First-principles data

compound  symmetry  case  method  result
tetragonal ordered Mg₀.₅Hg₀.₅SnP₂  I-4  Eu replacing Hg  r2SCAN+rVV10 with HSE06 band edges  trap level Et − Ev (+/0) 0.41 eV; trap depth Ec − Et (+/0) 0.94 eV
apatite-type Sr₅(PO₄)₃F  -  (10-10) surface plane, outermost layer SrO₂, subsurface Sr₂O, from the bulk band edges  r2SCAN meta-GGA  ionization energy 6.09 eV